When [Hg(NH<sub>3</sub>)<sub>3</sub>(H<sub>2</sub>O)<sub>2</sub>]²⁺ dissolved in water (TBPY-5 geometry, singlet spin state) is calculated with ωB97M-V/SMD//B3LYP-D4 with 12 explicit outer waters, the total intrinsic atomic orbital (IAO) charge on the outer waters is 0.26 e.